ωB97M-V//ωB97X-D3(BJ) predicts that C2F3⁻(g) → CF2⁻(g) + CF(g) (parent molecule: trifluorovinyl radical) (remark: not checked against measurements) has a dissociation energy at 0 K of 4.94 eV.